DFT results

r2SCAN+rVV10 predicts that Mg2AuAlSe4 (No. 121) has an electron density-of-states effective mass of 0.18 m0, an electron effective density of states (Nc) at 300 K of 1.9e+18 cm^-3, an energy of the next conduction band above the lowest one of 1.17 eV, a hole effective mass mh* of 2.5 m0, a mdh* of 6.1 m0 and a NV (300 K) of 3.8e+20 cm^-3.

r2SCAN+U gives FeAm3O6 (No. 36) an electron density-of-states effective mass of 13 m0, an electron effective density of states (Nc) at 300 K of 1.2e+21 cm^-3, a CB1–CB2 separation within the CBM spin channel of 0.00 eV, an energy offset to the CBM of the other spin channel of 1.69 eV, a hole effective mass mh* of 2.7 m0 and a mdh* of 1.6 m0.

r2SCAN+rVV10 gives AgIn5S8 (No. 5) an electron density-of-states effective mass of 0.21 m0, an electron effective density of states (Nc) at 300 K of 2.3e+18 cm^-3, an energy of the next conduction band above the lowest one of 1.19 eV, a hole effective mass mh* of 1.1 m0, a mdh* of 1.3 m0 and a NV (300 K) of 3.5e+19 cm^-3.

r2SCAN meta-GGA predicts that K4BiIn3O8 (R-3m) has an electron density-of-states effective mass of 0.53 m0, an electron effective density of states (Nc) at 300 K of 9.8e+18 cm^-3, an energy of the next conduction band above the lowest one of 0.96 eV, a hole effective mass mh* of 2.2 m0, a mdh* of 7.8 m0 and a NV (300 K) of 5.4e+20 cm^-3.

r2SCAN+rVV10 gives YAgSe2 (No. 166) an electron density-of-states effective mass of 0.48 m0, an electron effective density of states (Nc) at 300 K of 8.4e+18 cm^-3, an energy of the next conduction band above the lowest one of 1.20 eV, a hole effective mass mh* of 0.59 m0, a mdh* of 0.93 m0 and a NV (300 K) of 2.3e+19 cm^-3.

r2SCAN meta-GGA predicts that Yb2ScNbO6 (No. 225) has an electron density-of-states effective mass of 1.4 m0, an electron effective density of states (Nc) at 300 K of 4e+19 cm^-3, an energy of the next conduction band above the lowest one of 0.00 eV and an E(VB) − E(VB−1) of 0.00 eV.

r2SCAN+rVV10 gives Tl2TcCl6 (No. 164) an electron density-of-states effective mass of 4.9 m0, an electron effective density of states (Nc) at 300 K of 2.7e+20 cm^-3, a CB1–CB2 separation within the CBM spin channel of 0.02 eV, a hole effective mass mh* of 2.9 m0, a mdh* of 5.5 m0 and a NV (300 K) of 3.3e+20 cm^-3.

r2SCAN meta-GGA gives RbLiRuF6 (P312) an electron density-of-states effective mass of 29 m0, an electron effective density of states (Nc) at 300 K of 3.9e+21 cm^-3, a CB1–CB2 separation within the CBM spin channel of 0.00 eV, an energy offset to the CBM of the other spin channel of 1.80 eV, a mdh* of 23 m0 and a NV (300 K) of 2.8e+21 cm^-3.

r2SCAN+rVV10 predicts that PuBr2F (No. 194) has an electron density-of-states effective mass of 22 m0, an electron effective density of states (Nc) at 300 K of 2.5e+21 cm^-3, a CB1–CB2 separation within the CBM spin channel of 0.00 eV, an energy offset to the CBM of the other spin channel of 1.56 eV, a hole effective mass mh* of 20 m0 and a mdh* of 16 m0.

r2SCAN+rVV10 predicts that Ca2YPaSb4 (P2/m) has an electron density-of-states effective mass of 0.61 m0, an electron effective density of states (Nc) at 300 K of 1.2e+19 cm^-3, an energy of the next conduction band above the lowest one of 0.02 eV, a hole effective mass mh* of 0.60 m0, a mdh* of 0.94 m0 and a NV (300 K) of 2.3e+19 cm^-3.

r2SCAN+rVV10 gives CsCdPdBr6 (No. 5) an electron density-of-states effective mass of 4.4 m0, an electron effective density of states (Nc) at 300 K of 2.3e+20 cm^-3, a CB1–CB2 separation within the CBM spin channel of 0.26 eV, an energy offset to the CBM of the other spin channel of 0.08 eV, a hole effective mass mh* of 8.1 m0 and a mdh* of 5.4 m0.

r2SCAN+rVV10 predicts that FrEuCl3 (No. 127) has an electron density-of-states effective mass of 0.23 m0, an electron effective density of states (Nc) at 300 K of 2.8e+18 cm^-3, a CB1–CB2 separation within the CBM spin channel of 0.20 eV, an energy offset to the CBM of the other spin channel of 0.11 eV, a hole effective mass mh* of 15 m0 and a mdh* of 14 m0.

r2SCAN+rVV10 gives Rb3LuCl6 (No. 148) an electron density-of-states effective mass of 0.49 m0, an electron effective density of states (Nc) at 300 K of 8.5e+18 cm^-3, an energy of the next conduction band above the lowest one of 0.58 eV, a hole effective mass mh* of 10 m0, a mdh* of 11 m0 and a NV (300 K) of 8.5e+20 cm^-3.

r2SCAN+rVV10 gives GeSe2 (No. 72) an electron density-of-states effective mass of 0.48 m0, an electron effective density of states (Nc) at 300 K of 8.4e+18 cm^-3, an energy of the next conduction band above the lowest one of 2.05 eV, a hole effective mass mh* of 1.5 m0, a mdh* of 2.6 m0 and a NV (300 K) of 1.1e+20 cm^-3.

r2SCAN+rVV10 gives C2H3ClOS (No. 62) an electron density-of-states effective mass of 11 m0, an electron effective density of states (Nc) at 300 K of 9.4e+20 cm^-3, an energy of the next conduction band above the lowest one of 0.00 eV, a hole effective mass mh* of 3.1 m0, a mdh* of 5.9 m0 and a NV (300 K) of 3.6e+20 cm^-3.

r2SCAN meta-GGA gives Sr2MgO2Cl2 (I4/mmm) an electron density-of-states effective mass of 0.53 m0, an electron effective density of states (Nc) at 300 K of 9.8e+18 cm^-3, an energy of the next conduction band above the lowest one of 0.57 eV, a hole effective mass mh* of 1.8 m0, a mdh* of 3.5 m0 and a NV (300 K) of 1.6e+20 cm^-3.

r2SCAN meta-GGA predicts that LiBiAs2O7 (C2) has an electron density-of-states effective mass of 1.1 m0, an electron effective density of states (Nc) at 300 K of 2.7e+19 cm^-3, an energy of the next conduction band above the lowest one of 1.06 eV, a hole effective mass mh* of 1.5 m0, a mdh* of 2.7 m0 and a NV (300 K) of 1.1e+20 cm^-3.

r2SCAN meta-GGA predicts that perovskite CsCaH3 has an electron density-of-states effective mass of 0.99 m0, an electron effective density of states (Nc) at 300 K of 2.5e+19 cm^-3, an energy of the next conduction band above the lowest one of 1.35 eV, a hole effective mass mh* of 1.1 m0, a mdh* of 3.9 m0 and a NV (300 K) of 1.9e+20 cm^-3.

r2SCAN+U predicts that Rb3MnF5 (No. 140) has an electron density-of-states effective mass of 0.56 m0, an electron effective density of states (Nc) at 300 K of 1e+19 cm^-3, a CB1–CB2 separation within the CBM spin channel of 1.51 eV, a mdh* of 43 m0, a NV (300 K) of 7.1e+21 cm^-3 and a separation of the two highest valence bands in the VBM spin channel of 0.00 eV.

r2SCAN meta-GGA predicts that RbGdF4 (No. 123) has an electron density-of-states effective mass of 13 m0, an electron effective density of states (Nc) at 300 K of 1.2e+21 cm^-3, a CB1–CB2 separation within the CBM spin channel of 0.00 eV, an energy offset to the CBM of the other spin channel of 0.61 eV, a hole effective mass mh* of 2.9 m0 and a mdh* of 3.1 m0.

r2SCAN meta-GGA gives K2CaZr3O8 (No. 160) an electron density-of-states effective mass of 3.6 m0, an electron effective density of states (Nc) at 300 K of 1.7e+20 cm^-3, an energy of the next conduction band above the lowest one of 0.00 eV, a hole effective mass mh* of 4.6 m0, a mdh* of 13 m0 and a NV (300 K) of 1.1e+21 cm^-3.

r2SCAN+rVV10 predicts that Cs2KAlSb2 (No. 72) has an electron density-of-states effective mass of 0.86 m0, an electron effective density of states (Nc) at 300 K of 2e+19 cm^-3, an energy of the next conduction band above the lowest one of 0.17 eV, a hole effective mass mh* of 1.2 m0, a mdh* of 1.8 m0 and a NV (300 K) of 6.1e+19 cm^-3.

r2SCAN meta-GGA gives NaSrB5O9 (No. 14) an electron density-of-states effective mass of 0.64 m0, an electron effective density of states (Nc) at 300 K of 1.3e+19 cm^-3, an energy of the next conduction band above the lowest one of 0.50 eV, a hole effective mass mh* of 14 m0, a mdh* of 12 m0 and a NV (300 K) of 9.9e+20 cm^-3.

r2SCAN+rVV10 gives C14H10N2O (No. 2) an electron density-of-states effective mass of 6.0 m0, an electron effective density of states (Nc) at 300 K of 3.7e+20 cm^-3, an energy of the next conduction band above the lowest one of 0.06 eV, a hole effective mass mh* of 10 m0, a mdh* of 7.6 m0 and a NV (300 K) of 5.2e+20 cm^-3.

r2SCAN+rVV10 gives Rb3Na2AuSb2 (No. 166) an electron density-of-states effective mass of 0.22 m0, an electron effective density of states (Nc) at 300 K of 2.7e+18 cm^-3, an energy of the next conduction band above the lowest one of 0.67 eV, a hole effective mass mh* of 0.81 m0, a mdh* of 1.3 m0 and a NV (300 K) of 3.6e+19 cm^-3.

r2SCAN+rVV10 gives Y4N2Te3 (Pnna) an electron density-of-states effective mass of 2.9 m0, an electron effective density of states (Nc) at 300 K of 1.3e+20 cm^-3, an energy of the next conduction band above the lowest one of 0.00 eV, a hole effective mass mh* of 0.46 m0, a mdh* of 0.81 m0 and a NV (300 K) of 1.8e+19 cm^-3.

r2SCAN meta-GGA gives BaMgMnS3 (No. 63) an electron density-of-states effective mass of 0.69 m0, an electron effective density of states (Nc) at 300 K of 1.4e+19 cm^-3, a CB1–CB2 separation within the CBM spin channel of 0.41 eV, a hole effective mass mh* of 2.8 m0, a mdh* of 6.7 m0 and a NV (300 K) of 4.4e+20 cm^-3.

r2SCAN+rVV10 gives InAlSb2 (R3m) an electron density-of-states effective mass of 0.21 m0, an electron effective density of states (Nc) at 300 K of 2.4e+18 cm^-3, an energy of the next conduction band above the lowest one of 0.18 eV, a hole effective mass mh* of 0.31 m0, a mdh* of 0.80 m0 and a NV (300 K) of 1.8e+19 cm^-3.

r2SCAN+rVV10 predicts that C26H22CuN8O12 (P-1) has an electron density-of-states effective mass of 14 m0, an electron effective density of states (Nc) at 300 K of 1.3e+21 cm^-3, a CB1–CB2 separation within the CBM spin channel of 1.13 eV, an energy offset to the CBM of the other spin channel of 1.13 eV, a hole effective mass mh* of 30 m0 and a mdh* of 8.0 m0.

r2SCAN+rVV10 predicts that PbTm2Se4 (No. 62) has an electron density-of-states effective mass of 4.2 m0, an electron effective density of states (Nc) at 300 K of 2.1e+20 cm^-3, an energy of the next conduction band above the lowest one of 0.00 eV, a hole effective mass mh* of 1.0 m0, a mdh* of 1.3 m0 and a NV (300 K) of 3.8e+19 cm^-3.

r2SCAN+U predicts that CsCrAs2O7 (No. 14) has an electron density-of-states effective mass of 5.2 m0, an electron effective density of states (Nc) at 300 K of 3e+20 cm^-3, a CB1–CB2 separation within the CBM spin channel of 0.00 eV, a hole effective mass mh* of 9.2 m0, a mdh* of 6.1 m0 and a NV (300 K) of 3.8e+20 cm^-3.

r2SCAN+rVV10 predicts that C6H3ClN2O5 (No. 4) has an electron density-of-states effective mass of 7.1 m0, an electron effective density of states (Nc) at 300 K of 4.7e+20 cm^-3, an energy of the next conduction band above the lowest one of 0.00 eV, a hole effective mass mh* of 2.0 m0, a mdh* of 3.7 m0 and a NV (300 K) of 1.8e+20 cm^-3.